Relaxed structures from a DFT study of a free-standing (001) film of 10 cation layers cut from rutile (P42/mnm) TiO2; 2×2 cell, with 4 × (O replaced by 2 F) on each face per 84 Å² cell

They can include metastable forms, forms that only their symmetry keeps from distorting, and reference structures, such as a clean host or a free molecule. Many lattices were held, and may come from another functional. Learned potentials proposed many of the starting structures, and made any amorphous part.

A film (16 F, 72 O and 40 Ti atoms), relaxed in r2SCAN+rVV10:
128
Lattice="9.1678 0 0 0 9.1678 0 0 0 30.4" pbc="T T F"
F 8.734 0.639 7.005
F 0.458 3.95 7.006
F 4.15 5.223 7.005
F 5.042 8.534 7.006
Ti 8.987 0.065 8.647
F 1.436 1.265 8.645
O 5.908 1.388 8.618
O 3.281 3.204 8.618
F 7.752 3.328 8.644
Ti 0.202 4.527 8.647
Ti 4.403 4.649 8.647
F 6.02 5.849 8.645
O 1.324 5.972 8.617
O 7.865 7.788 8.618
F 3.168 7.911 8.644
Ti 4.786 9.111 8.647
Ti 2.467 2.306 9.927
Ti 6.722 2.286 9.927
Ti 2.138 6.87 9.927
Ti 7.051 6.89 9.927
O 3.706 0.857 10.024
O 8.255 0.984 10.012
O 0.934 3.608 10.013
O 5.483 3.735 10.024
O 8.29 5.441 10.024
O 3.671 5.568 10.012
O 5.518 8.192 10.013
O 0.899 8.319 10.024
O 1.417 1.394 11.529
O 5.97 1.408 11.478
O 3.219 3.185 11.478
O 7.772 3.199 11.529
O 1.386 5.991 11.478
O 6.001 5.977 11.529
O 3.188 7.783 11.529
O 7.803 7.769 11.478
Ti 0.106 0.031 11.579
Ti 4.69 4.615 11.579
Ti 9.083 4.561 11.579
Ti 4.499 9.145 11.579
Ti 6.914 2.236 12.91
Ti 2.276 2.357 12.91
Ti 2.33 6.82 12.91
Ti 6.86 6.941 12.91
O 3.702 0.904 12.987
O 8.27 0.89 12.978
O 0.919 3.703 12.978
O 5.487 3.688 12.987
O 3.686 5.473 12.978
O 8.286 5.488 12.987
O 0.903 8.272 12.987
O 5.503 8.287 12.978
Ti 4.573 0.036 14.527
O 1.402 1.401 14.451
O 5.985 1.403 14.461
O 3.204 3.19 14.461
O 7.787 3.193 14.451
Ti 4.618 4.557 14.527
Ti 9.157 4.619 14.527
O 1.402 5.987 14.461
O 5.986 5.985 14.451
O 3.203 7.776 14.451
O 7.788 7.774 14.461
Ti 0.034 9.141 14.527
O 3.691 0.9 15.945
O 8.28 0.9 15.932
Ti 2.287 2.292 15.868
Ti 6.902 2.301 15.868
O 0.909 3.694 15.933
O 5.498 3.694 15.946
O 3.696 5.484 15.932
O 8.275 5.484 15.945
Ti 2.318 6.885 15.868
Ti 6.871 6.876 15.868
O 0.914 8.278 15.946
O 5.493 8.278 15.933
O 1.39 1.411 17.414
O 5.996 1.397 17.408
O 3.192 3.197 17.409
O 7.798 3.183 17.414
O 1.412 5.981 17.408
O 5.974 5.995 17.414
O 3.214 7.767 17.414
O 7.776 7.781 17.409
Ti 9.167 0.058 17.484
Ti 0.021 4.536 17.484
Ti 4.583 4.642 17.484
Ti 4.605 9.119 17.484
Ti 2.402 2.255 18.815
Ti 6.785 2.339 18.815
Ti 6.986 6.839 18.815
Ti 2.201 6.923 18.815
O 3.708 0.906 18.863
O 8.263 0.896 18.92
O 0.926 3.699 18.919
O 5.48 3.689 18.864
O 3.679 5.48 18.92
O 8.292 5.489 18.863
O 0.896 8.273 18.864
O 5.509 8.283 18.919
O 1.379 1.32 20.383
O 6 1.443 20.367
O 3.189 3.153 20.368
O 7.81 3.275 20.38
O 5.963 5.903 20.383
O 1.416 6.027 20.367
O 7.773 7.737 20.368
O 3.226 7.859 20.38
Ti 9.015 0.017 20.469
Ti 0.175 4.582 20.467
Ti 4.431 4.6 20.469
Ti 4.758 9.166 20.467
F 3.727 1.04 21.746
Ti 2.112 2.244 21.748
Ti 7.08 2.357 21.748
F 5.46 3.553 21.749
F 8.311 5.624 21.746
Ti 6.696 6.828 21.748
Ti 2.496 6.94 21.748
F 0.876 8.137 21.748
O 8.199 0.911 21.78
O 0.988 3.684 21.778
O 3.615 5.495 21.78
O 5.571 8.268 21.778
F 1.871 1.677 23.394
F 7.343 2.945 23.383
F 6.456 6.263 23.395
F 2.757 7.527 23.384

A film (16 F, 72 O and 40 Ti atoms), relaxed in r2SCAN+rVV10:
128
Lattice="9.1678 0 0 0 9.1678 0 0 0 30.4" pbc="T T F"
F 3.953 0.44 6.992
F 5.221 4.134 7.004
F 8.534 5.026 7.004
F 0.633 8.723 7.003
Ti 4.525 0.192 8.635
O 5.967 1.314 8.612
F 1.262 1.425 8.642
F 7.907 3.157 8.642
O 3.2 3.269 8.616
Ti 4.644 4.393 8.645
Ti 9.107 4.772 8.646
O 1.383 5.896 8.615
F 5.843 6.01 8.641
F 3.321 7.743 8.638
O 7.782 7.855 8.615
Ti 0.06 8.978 8.645
Ti 6.863 2.129 9.925
Ti 2.3 2.458 9.925
Ti 2.28 6.714 9.921
Ti 6.89 7.036 9.924
O 3.606 0.921 10.006
O 8.314 0.889 10.021
O 0.854 3.695 10.023
O 5.564 3.661 10.008
O 3.729 5.473 10.021
O 8.187 5.508 10.009
O 0.979 8.243 10.008
O 5.435 8.28 10.016
O 1.39 1.404 11.526
O 5.987 1.378 11.474
O 3.181 3.206 11.476
O 7.779 3.179 11.524
O 1.401 5.959 11.474
O 5.971 5.991 11.526
O 3.193 7.762 11.525
O 7.762 7.793 11.475
Ti 0.02 0.095 11.579
Ti 9.145 4.492 11.585
Ti 4.605 4.681 11.579
Ti 4.549 9.069 11.556
Ti 2.329 2.282 12.908
Ti 6.833 2.312 12.904
Ti 2.238 6.883 12.911
Ti 6.927 6.85 12.908
O 3.697 0.908 12.972
O 8.268 0.893 12.983
O 0.901 3.692 12.986
O 5.471 3.676 12.975
O 3.682 5.475 12.983
O 8.28 5.494 12.976
O 0.885 8.257 12.974
O 5.479 8.279 12.978
O 1.398 1.389 14.448
O 7.772 3.194 14.447
O 5.978 5.978 14.447
O 3.186 7.777 14.446
Ti 4.595 0.006 14.477
O 5.978 1.394 14.454
O 3.191 3.187 14.457
Ti 0.005 4.58 14.548
Ti 4.582 4.574 14.526
O 1.394 5.978 14.456
O 7.769 7.776 14.456
Ti 9.165 9.158 14.526
O 3.687 0.895 15.931
O 8.273 0.902 15.93
Ti 2.275 2.288 15.868
Ti 6.886 2.292 15.868
O 0.899 3.684 15.939
O 5.486 3.69 15.937
O 3.682 5.48 15.931
O 8.266 5.484 15.94
Ti 2.31 6.886 15.865
Ti 6.881 6.852 15.868
O 0.896 8.266 15.937
O 5.478 8.272 15.925
O 1.395 1.392 17.408
O 5.985 1.399 17.402
O 3.188 3.185 17.405
O 7.782 3.189 17.406
O 1.395 5.977 17.406
O 5.962 5.992 17.409
O 3.195 7.769 17.408
O 7.76 7.779 17.406
Ti 4.56 9.13 17.398
Ti 0.016 0.028 17.483
Ti 4.599 4.613 17.483
Ti 9.158 4.564 17.536
Ti 6.806 2.335 18.804
Ti 2.291 2.354 18.819
Ti 2.19 6.881 18.825
Ti 6.936 6.873 18.819
O 3.704 0.899 18.881
O 8.257 0.893 18.903
O 0.916 3.684 18.892
O 5.476 3.682 18.862
O 3.668 5.473 18.906
O 8.266 5.501 18.884
O 0.89 8.264 18.865
O 5.481 8.293 18.892
Ti 4.65 0.088 20.29
O 1.365 1.322 20.372
O 5.985 1.431 20.364
O 3.184 3.144 20.36
O 7.807 3.247 20.373
O 5.933 5.921 20.375
O 1.406 6.024 20.359
O 3.239 7.84 20.39
O 7.727 7.769 20.357
Ti 9.003 0.019 20.46
Ti 4.413 4.606 20.466
Ti 0.056 4.662 20.613
F 3.73 1.014 21.734
Ti 7.056 2.33 21.743
F 5.466 3.575 21.729
F 0.867 8.135 21.732
F 5.58 8.307 21.719
O 8.192 0.904 21.781
Ti 2.098 2.24 21.753
O 0.992 3.667 21.795
O 3.58 5.474 21.782
O 8.264 5.606 21.817
Ti 6.823 6.688 21.755
Ti 2.484 6.935 21.753
F 1.866 1.631 23.386
F 7.252 2.858 23.408
F 6.205 6.456 23.385
F 2.759 7.536 23.38

A film (16 F, 72 O and 40 Ti atoms), relaxed in r2SCAN+rVV10:
128
Lattice="9.1678 0 0 0 9.1678 0 0 0 30.4" pbc="T T F"
F 0.307 4.084 6.98
F 5.189 4.203 7.012
F 0.361 8.54 7.015
F 5.018 8.53 7.035
O 1.309 1.361 8.597
O 5.898 1.387 8.626
O 3.204 3.278 8.618
O 1.347 5.953 8.634
F 7.779 3.269 8.694
Ti 4.61 4.409 8.661
Ti 0.165 4.57 8.662
F 5.895 6.001 8.689
F 3.168 7.889 8.681
F 7.731 7.866 8.703
Ti 0.169 9.135 8.66
Ti 4.764 9.125 8.671
Ti 2.314 2.249 9.805
Ti 6.82 2.159 9.946
O 3.675 0.879 10.029
O 8.255 0.889 10.026
O 3.714 5.516 10.025
O 8.246 5.482 9.997
Ti 2.245 6.746 9.955
O 0.901 3.656 10.058
O 5.514 3.68 10.062
Ti 6.917 6.816 10.12
O 0.909 8.243 10.063
O 5.49 8.24 10.067
O 1.376 1.39 11.526
O 5.962 1.398 11.511
O 3.191 3.209 11.519
O 7.766 3.193 11.541
O 1.389 5.973 11.505
O 5.986 5.987 11.533
O 3.176 7.783 11.549
O 7.761 7.765 11.523
Ti 4.463 0.006 11.578
Ti 9.15 0.074 11.586
Ti 9.09 4.545 11.603
Ti 4.506 4.599 11.588
Ti 2.256 2.334 12.88
Ti 6.836 2.309 12.928
Ti 2.253 6.896 12.933
O 3.67 0.92 13.008
O 8.246 0.9 13.004
O 0.884 3.703 12.998
O 5.469 3.705 12.999
O 3.676 5.497 13.005
O 8.264 5.494 13.001
Ti 6.813 6.947 13.012
O 0.871 8.273 13
O 5.467 8.291 13
Ti 0.022 0.005 14.538
Ti 4.552 0.04 14.546
O 1.378 1.407 14.469
O 5.96 1.412 14.477
O 3.179 3.206 14.47
O 7.761 3.204 14.474
Ti 4.589 4.571 14.537
Ti 9.124 4.636 14.536
O 1.38 5.992 14.48
O 5.969 5.994 14.482
O 3.173 7.79 14.472
O 7.761 7.783 14.485
Ti 2.278 2.319 15.864
Ti 6.88 2.301 15.886
O 0.886 3.702 15.95
Ti 2.295 6.883 15.889
Ti 6.867 6.898 15.935
O 3.669 0.911 15.963
O 8.255 0.905 15.952
O 5.475 3.702 15.962
O 3.677 5.495 15.952
O 8.254 5.494 15.967
O 0.888 8.284 15.963
O 5.469 8.286 15.951
O 1.369 1.419 17.432
O 5.973 1.405 17.427
O 3.172 3.206 17.424
O 7.778 3.189 17.432
O 1.392 5.987 17.427
O 5.956 6.003 17.437
O 3.191 7.776 17.432
O 7.753 7.786 17.434
Ti 0.001 0.069 17.497
Ti 0.004 4.532 17.496
Ti 4.57 4.638 17.497
Ti 4.576 9.128 17.502
Ti 2.379 2.263 18.827
Ti 6.769 2.34 18.832
Ti 2.184 6.926 18.834
O 3.686 0.914 18.883
O 8.242 0.9 18.936
O 0.906 3.706 18.937
O 5.462 3.697 18.883
O 3.66 5.486 18.935
O 8.272 5.496 18.882
Ti 6.967 6.835 18.857
O 0.875 8.278 18.883
O 5.487 8.293 18.936
O 1.357 1.328 20.398
O 5.979 1.45 20.386
O 3.168 3.161 20.384
O 7.791 3.282 20.397
O 5.944 5.914 20.402
O 1.396 6.034 20.386
O 7.751 7.743 20.392
O 3.206 7.866 20.396
Ti 4.739 0.005 20.482
Ti 8.994 0.028 20.483
Ti 0.154 4.59 20.487
Ti 4.405 4.605 20.482
O 8.177 0.919 21.797
F 3.706 1.048 21.763
Ti 2.091 2.249 21.764
Ti 7.06 2.367 21.765
F 5.442 3.564 21.764
O 0.969 3.692 21.796
O 3.596 5.505 21.796
F 8.288 5.629 21.767
Ti 6.672 6.837 21.775
Ti 2.476 6.95 21.766
F 0.857 8.146 21.764
O 5.549 8.275 21.799
F 1.84 1.676 23.407
F 7.325 2.957 23.4
F 6.432 6.269 23.42
F 2.739 7.539 23.401

A film (16 F, 72 O and 40 Ti atoms), relaxed in r2SCAN+rVV10:
128
Lattice="9.1678 0 0 0 9.1678 0 0 0 30.4" pbc="T T F"
F 3.956 0.423 7.009
F 5.005 3.956 7.008
F 8.54 5.006 7.009
F 0.422 8.539 7.009
O 5.987 1.29 8.603
O 1.291 1.402 8.602
O 1.403 5.873 8.603
O 5.875 5.986 8.602
Ti 4.535 0.185 8.651
F 7.888 3.167 8.672
F 3.168 3.302 8.672
Ti 4.77 4.534 8.651
Ti 9.119 4.769 8.651
F 3.304 7.751 8.672
F 7.752 7.886 8.672
Ti 0.186 9.118 8.651
Ti 6.848 2.113 9.931
Ti 2.114 2.262 9.931
Ti 2.264 6.697 9.931
Ti 6.698 6.846 9.931
O 8.281 0.855 10.034
O 3.64 0.956 10.013
O 5.54 3.638 10.014
O 0.858 3.696 10.034
O 3.697 5.439 10.034
O 8.224 5.54 10.014
O 0.956 8.222 10.014
O 5.441 8.28 10.034
O 1.376 1.397 11.493
O 5.984 1.377 11.494
O 3.178 3.19 11.525
O 7.779 3.179 11.524
O 1.4 5.961 11.494
O 5.96 5.981 11.493
O 3.195 7.763 11.524
O 7.762 7.774 11.525
Ti 9.149 4.499 11.587
Ti 4.492 4.553 11.587
Ti 4.565 9.083 11.587
Ti 9.076 9.137 11.586
Ti 2.305 2.258 12.914
Ti 6.857 2.315 12.913
Ti 6.889 6.842 12.914
Ti 2.273 6.899 12.913
O 3.682 0.896 12.986
O 8.27 0.89 12.991
O 0.892 3.685 12.991
O 5.482 3.681 12.986
O 3.686 5.474 12.991
O 8.266 5.48 12.986
O 0.898 8.265 12.986
O 5.476 8.269 12.991
Ti 4.574 0.013 14.533
O 1.394 1.391 14.463
O 5.974 1.393 14.461
O 3.191 3.185 14.458
O 7.772 3.187 14.46
Ti 4.602 4.576 14.532
Ti 9.158 4.597 14.533
O 1.39 5.977 14.461
O 5.978 5.975 14.463
O 3.188 7.771 14.46
O 7.775 7.769 14.458
Ti 0.018 9.16 14.532
O 3.681 0.894 15.949
O 8.268 0.893 15.938
Ti 2.301 2.308 15.872
Ti 6.875 2.282 15.872
O 0.898 3.686 15.938
O 5.485 3.685 15.949
O 3.684 5.477 15.938
O 8.265 5.478 15.949
Ti 2.291 6.865 15.872
Ti 6.885 6.892 15.872
O 0.901 8.269 15.949
O 5.482 8.27 15.938
O 1.381 1.405 17.419
O 5.984 1.389 17.413
O 3.182 3.19 17.413
O 7.785 3.175 17.419
O 1.4 5.973 17.413
O 5.965 5.989 17.419
O 3.202 7.759 17.419
O 7.766 7.774 17.413
Ti 0.013 0.051 17.489
Ti 9.157 4.533 17.49
Ti 4.597 4.635 17.489
Ti 4.573 9.116 17.49
Ti 2.383 2.256 18.82
Ti 6.781 2.323 18.819
Ti 6.967 6.84 18.82
Ti 2.198 6.907 18.819
O 3.695 0.9 18.869
O 8.252 0.886 18.922
O 0.914 3.694 18.922
O 5.471 3.679 18.869
O 3.668 5.47 18.922
O 8.279 5.484 18.869
O 0.887 8.263 18.869
O 5.498 8.277 18.922
O 1.366 1.313 20.385
O 5.989 1.435 20.372
O 3.177 3.145 20.373
O 7.8 3.267 20.384
O 5.95 5.897 20.385
O 1.405 6.019 20.372
O 7.761 7.729 20.373
O 3.216 7.851 20.384
Ti 9.001 0.007 20.471
Ti 0.165 4.573 20.472
Ti 4.417 4.591 20.471
Ti 4.749 9.157 20.472
O 8.188 0.904 21.783
F 3.716 1.033 21.751
Ti 2.098 2.231 21.753
Ti 7.069 2.35 21.752
F 5.451 3.547 21.75
O 0.978 3.676 21.783
O 3.604 5.488 21.783
F 8.299 5.617 21.751
Ti 6.682 6.815 21.753
Ti 2.485 6.934 21.752
F 0.867 8.131 21.75
O 5.562 8.26 21.783
F 1.842 1.65 23.392
F 7.33 2.935 23.389
F 6.426 6.234 23.392
F 2.746 7.519 23.389
